short-circuited Ir(111)/Hf0.5Zr0.5O2(111)/Ir(111) capacitor with the film in the ferroelectric Pca2_1 phase, 6 cation planes thick, ordered alloy, fcc Ir strained to fit the film, abrupt single-domain model, polarization counted from cubic fluorite, with 1/2 N added for each outermost cation at its top interface, at the bottom electrode / LDA on r2SCAN+rVV10 geometries (remark: the same calculation in r2SCAN+rVV10 missed its lab check; includes any change in the interface's bonding) / Φn(P away from electrode) − Φn(P toward electrode) -0.15 eV
uncovered, distorted (100) face of TaN in its cubic phase, O atom (in OS; bonded to S, and to Ta of the surface) of reacted SOCl2 (split into OS (on Ta) and 2 × Cl (on Ta)), adsorbate coverage of 0.65 per nm² / r2SCAN ΔSCF on r2SCAN+rVV10 geometries (remark: not checked against measurements; the thin slab distorts; the surface is metastable, as it has a lower form; the slab is probably too thin, so it may be 0.4 eV off; other products may be lower) / O 1s BE shift (after adding the work function of the surface without adsorbates, reference: O attached to S in SOCl2 vapor) -5.08 eV / O 1s BE shift, initial-state part (adsorbate-free surface WF added, reference: O bonded to S in gas-phase SOCl2) -1.82 eV / electronic relaxation part of the work-function-corrected oxygen 1s XPS shift vs. O attached to S in SOCl2 vapour (Φ of the adsorbate-free surface added) -3.26 eV
monoclinic ZrO2, Co substitutional on Zr (CoZr), charge +2, spin 5/2, about C1 symmetry, nucleus: Zr with 7 O at 2.02 to 2.28 Å, 3.93 Å from the atom with the most spin / PBEsol on HSE06 geometries (remark: hardly checked against measurements for such a metal; a lower, rearranged state exists; the ground state is unsure; another electronic state than HSE06's; the isotropic part is numerically unsure by about 3 MHz; the isotropic part lacks core polarization) / ⁹¹Zr isotropic hyperfine coupling constant 2.11 MHz
c-Si, vanadium in an interstitial position complexed with a substitutional Au atom, charge +2, spin 1, about C2v symmetry, nucleus: Si with 4 Si at 2.34 to 2.42 Å and 1 V at 2.47 Å, 2.47 Å from the atom with the most spin, mean of 2 alike / PBEsol on HSE06 geometries / Voronoi spin population of the atom 0.046 electrons
4H-SiC, O–N defect pair (OC–NC), one C(h) and one C(k) site, total magnetic moment 0 μB in charge state +1 and 1 μB in charge state 0, metastable configuration for charge +1 / HISS (remark: one charge is never the lowest (negative U)) / mass-weighted lattice relaxation ΔQ between the +1 and 0 charge states 3.03 amu^½ Å / maximum atomic displacement between charge states +1 and 0 0.60 Å
amorphous InZnO_x (In/Zn = 1/2), Zn atom (bonded to 4 O; 3.68 Å from the defect) at an O vacancy (charge 0; the missing O was bonded to 2 In and 2 Zn; nearest metals Zn at 1.7 Å, In at 2.1 Å, In at 2.1 Å, Zn at 2.7 Å and Zn at 3.3 Å) / LAK on r2SCAN geometries (remark: such values missed their lab check; a learned potential made the glass; it may ionize in a larger cell) / ⁶⁷Zn NMR quadrupolar coupling parameter C_Q 16.2 MHz
low-k organosilicate cluster model Si(CH3)2O(SiH2O) (ring), Si-O bond of Si(CH3)2-O, aqueous cleavage by HF, explicit solvation by 3 further H2O, 1 mol dm⁻³ etchant, by an associative mechanism / ωB97M-V/SMD//B3LYP-D4 (remark: this method missed its lab check; the change with temperature is unreliable; a structure keeps a stray imaginary mode) / free energy of activation ΔG_act (80 °C, max. rise from reactants or any prior minimum) 45.5 kJ mol⁻¹ / log10 of the Eyring rate constant per bond (s⁻¹) at 80 °C and 1 M etchant 6.1
monoclinic HfO2, Y–F defect pair (YHf–FO), lowest formation energy configuration for each q / HSEsol (remark: the supercell may bias an open shell's anisotropy; not checked against measurements) / formation energy shift per percent of tensile biaxial (001) strain, q = -1, at EF = EV -143 meV/% / strain derivative of the defect formation energy under uniaxial tension along [100], charge state -1, Fermi level at the VBM -119 meV/%
otherwise clean Si0.5Ge0.5(001)-2×1, strained to the lattice of Si (−2.0%), reaction SiHCl* → SiCl* + H* (decomposition of an adsorbed fragment; the group's H moves to a surface Si atom that is two bonds from its site) bridging the two atoms of one dimer (Si and Si), 2.36 nm² cell / transition-state theory on r2SCAN+rVV10 (remark: this method missed its lab check on barriers; one random arrangement of the alloy) / lg(k/s⁻¹) at 400 °C 4.9 / lg(k/s⁻¹) at 600 °C 6.8 / lg(k/s⁻¹) at 800 °C 8.0 / lg(k/s⁻¹) at 1000 °C 8.9
B_Si point defect near the Si4O5N2/Si(001) interface, located in Si, interface 1 at a distance of 1.1 Å / TASK (remark: one site in one model; the same calculation in HSE06 missed its lab check) / E(+1/-1) − EV, with EV of Si 0.34 eV
reaction HfH(cyclo[CCHCHCHCH])(NH)* → HfH(NH)* + cyclo[CCHCHCHCH]* on Hf/N-terminated HfN(100) / RPBE//rev-vdW-DF2 (remark: this method puts whole depositions too far uphill) / energy of reaction with all species adsorbed separately 1.80 eV
aqueous species AlF2(H2O)–OAl(OH)2(H2O), reactant state, dash marks the bond to be attacked / B3LYP-D4/C-PCM / distance between the central Al and the leaving O 1.817 Å
O on the N site of a two-Si-coordinated N dangling bond near the interface of Si3N4 on the polar surfaces of Al0.25Ga0.75N, 1.8 Å into amorphous Si3N4 from interface 2 (N face, (000-1), of Al0.25Ga0.75N) / DFT-HSE06 (remark: one site in one model; this method missed its lab check) / a_iso (29Si, atom with the most spin, q = -1) -986.0 MHz
amorphous InZnO_x (In/Zn = 5/1), Zn atom (bonded to 4 O at 1.91 to 2.01 Å), quenched structure 5, no defects / DFT-r2SCAN (remark: such values missed their lab check; a learned potential made the glass) / ⁶⁷Zn NMR quadrupolar coupling parameter C_Q -20.2 MHz / ηQ 0.68
Ge-O bond breaking by H2O2(aq), without O-O scission, in SiGe modeled as a GeH(SiH3)2-OH cluster, reactants plus 3 explicit H2O, etchant conc. 1 M, direct non-adduct route / PBE0-D3(BJ)/SMD//B3LYP-D4 (remark: this method missed its lab check) / free energy of activation ΔG_act (25 °C, max. rise from reactants or any prior minimum) 81.5 kJ mol⁻¹ / log10 of the Eyring rate constant per bond (s⁻¹) at 25 °C and 1 M etchant -1.5
BSG oxide with a 4:15 B-to-Si atomic ratio (simulation cell Si30B8O72), reaction Si-O + NH3 → Si-NH2 + H-O of one molecule with one Si-O bond, for one representative 1.61 Å Si–O bond, attacked Si coordinated by 4 O, leaving O by 2 Si, Si–O–Si angle 144° / rev-vdW-DF2 on r2SCAN+rVV10 geometries (remark: barely checked against measurements; the glass is a bond-switching model; probably about 0.2 eV too low, to judge by coupled cluster on molecules) / ΔE‡ (relative to the separated gas molecule and glass) 1.46 eV / ΔE‡ relative to the molecule's lowest minimum beside the bond 1.84 eV
TiO2(110) (rutile, clean surface), surface O atom (bonded to H and 2 Ti; level with the adsorbate-free surface's top heavy atom) beside reacted HCOOH (split into CHO2 (on Ti) and H (on O)), adsorbate coverage of 0.87 per nm² / r2SCAN on r2SCAN+rVV10 geometries (remark: other products may be lower) / O Bader charge (ground state) -1.27 e / Bader charge on core-ionised O, counting the hole's positive charge -0.80 e
bare Co(0001), O atom (bonded to C) of intact adsorbed CO, coverage 1.19 per nm² / RPBE ΔSCF on r2SCAN+rVV10 geometries (remark: not checked against measurements) / O 1s BE shift (after adding the work function of the surface without adsorbates, reference: O attached to C in CO vapor) -7.08 eV
hexagonal La2O3 (P-3m1, No. 164), C substitutional on O (CO), μ_tot(q = +3) = 1 μB, μ_tot(q = +2) = 2 μB, q = +2 in a metastable atomic configuration / DD-r2SCAN (remark: one charge is never the lowest (negative U); such values missed their lab check) / vertical emission energy for radiative capture of an electron by the defect in charge state +3 0.38 eV / E_abs for electron photoemission to the conduction band from q = +2 (vertical) 2.75 eV
first intermediate in the aqueous cleavage of the Si-N bond of Si(SiH3)2(NH2)-NHSiH3 (a cluster model of silicon-rich nitride) by OH⁻, 3 further explicit waters, etchant at 1 mol/L, associative path; at this point: adduct / ωB97M-V/SMD//B3LYP-D4 / WBI of the Si–N bond to the leaving group 0.71 / partial charge on the central Si from IAO population analysis 1.13 e / leaving-nitrogen IAO charge -1.14 e / Wiberg bond index of the newly formed Si–O bond 0.46
H-decorated V_N near the interface between HfO2 and GaN(0001), d = 1.5 Å into GaN, interface 1: Ga-polar GaN(0001)/HfO2 / TASK (remark: one site in one model; a metastable level in HSE06; includes a wider rearrangement of the stack; its depth differs with its charge; the same calculation in HSE06 missed its lab check) / +1/0 trap level above the GaN valence band edge 1.88 eV / 0/-1 trap level above the GaN valence band edge 3.07 eV / -1/-2 trap level above the GaN valence band edge 2.77 eV
amorphous In-Ga-Zn oxide (In:Ga:Zn = 2:3:1), O atom (bonded to 3 Ga and 1 Zn at 1.87 to 2.50 Å), defect-free, quenched sample 4 / HSE06 on r2SCAN geometries (remark: such values missed their lab check; a learned potential made the glass) / ¹⁷O C_Q 4.67 MHz
Ge (Fd-3m), ordered alloy with In on 1 of 16 Ge sites, neutral Ge15In cell of symmetry F-43m / DFT-r2SCAN / mean a-axis lattice parameter in terms of the host cell 5.742 Å
GaAs (F-43m, No. 216), Ga replacing As at the Ga-core 60-degree full dislocation, Burgers vector 1/2⟨110⟩, line along ⟨110⟩, glide plane (111), core structure: glide set, with a 5/7 ring and a single period, one defect per 16.0 Å of line / DFT-r2SCAN (remark: this method missed its lab check in Si; includes the potential of a charged line, which depends on the cell) / dislocation binding energy for a Fermi level 0.16 eV above the valence band maximum, positive if attractive 1.12 eV / dislocation binding energy for a Fermi level 0.72 eV above the valence band maximum, positive if attractive 1.14 eV
gas-phase protolysis Pt(MeCp)(CH3)I2 + HI → Pt(MeCp)I3 + CH4 / ωB97X-D3(BJ) / entropy of activation at 298 K with respect to the free reactants (singlet channel, 1 bar standard state) -152.5 J/(mol K) / zero-point energy correction to the activation enthalpy from separated reactants (singlet pathway) -1.2 kJ mol⁻¹
interstitial O near the interface of amorphous SiO2 on amorphous InGaZnO4 (model 2), 0.4 Å into the amorphous SiO2 from interface 2, bonded to 2 O at charge +2, bonded to 1 Si + 2 Zn at charge -2, Fermi level at the VBM of amorphous InGaZnO4, against O2 molecules / DFT-HSE06 (remark: one site in one model; includes a wider rearrangement of the stack; not checked against measurements) / E_f (q = -1) 3.01 eV
wurtzite GaN (P63mc), Si on Ga's site next to a vacancy of Ga, net spin 1 μB at charge -1 and 0 μB at charge -2 / HISS / mass-weighted lattice relaxation ΔQ between the -1 and -2 charge states 1.71 amu^½ Å / maximum atomic displacement between charge states -1 and -2 0.11 Å
alpha-Al2O3 (R-3c, No. 167), H–La defect pair (H_i–La_Al), charge 0, spin 1/2, about C1 symmetry, nucleus: H with 2 Al at 1.90 to 2.02 Å, 6 O at 1.97 to 2.15 Å and 1 La at 2.82 Å, part of the defect and with the most spin / DFT-HSE06 (remark: this charge is never the stable one) / ¹H isotropic hyperfine coupling constant 1404 MHz / ¹H anisotropic hyperfine constant b (A∥ = a + 2b) 7.20 MHz / Voronoi spin population of the atom 0.658 electrons / s-projected spin magnetization within the atom's PAW sphere 0.365 electrons / p-projected spin magnetization within the atom's PAW sphere 0.001 electrons
amorphous In-Ga-Zn oxide (In:Ga:Zn = 1:4:1), O atom (bonded to 2 Ga and 1 Zn; 3.97 Å from the defect) at interstitial H (charge -1; as a hydroxyl; nearest metals Zn at 2.7 Å, In at 2.7 Å, In at 3.1 Å, Zn at 3.2 Å and Ga at 3.3 Å) / DFT-r2SCAN (remark: such values missed their lab check; a learned potential made the glass; metals trap two of the electrons, and in HSE06 such forms are almost never as stable as charge +1) / ¹⁷O C_Q 5.38 MHz / ηQ 0.66
dissociation of adsorbed CH4 into CH3* and H* on Al-terminated NiAl(100) / RPBE//rev-vdW-DF2 / forward barrier Ea,fwd, referenced to the adsorbed reactant 1.18 eV / apparent activation barrier, referenced to the gas-phase reactant 1.22 eV
O vacancy near the interface of nitrided SiO2 on 4H-SiC(11-20), 0.6 Å into the amorphous SiO2 from interface 1, at a site bonded to 2 Si, Fermi level at the VBM of 4H-SiC, against O2 molecules / DFT-HSE06 (remark: one site in one model; the defect moves or rebonds away from this site; not checked against measurements) / E_f (q = -2) 13.98 eV
β-Si3N4(0001) with F and NH coverages of 6.0 and 6.0 nm⁻², one impact of a neutral 25 eV Ar atom, normal incidence, b(H) = 0.15 Å and b(N) = 0.52 Å, with H 0.7 Å above and N 0.2 Å below the top, Ts = 0 K / r2SCAN molecular dynamics (remark: not checked against measurements; the slab is thin for this impact; one trajectory, not a mean) / number of lost slab bonds between the atoms that remain, after relaxing 1 / number of new bonds in the slab between the atoms that remain, after relaxing 1